At the DFT-PBEsol level, CaCuSbTe3 (space group P21/m) shows an effective mass of electrons of 0.21 m0.

According to DFT-PBEsol, Ba3CaHf2O8 (space group P-3m1) has an effective mass of electrons of 0.42 m0.

At the DFT-HSE06 level, RbAg2TlSe2 (space group P-3m1) shows an effective mass of electrons of 0.11 m0.

At the vdW-DF-cx level, MgVI4 (space group P2/m) (remark: doubtful) shows an effective mass of electrons of 1.11 m0.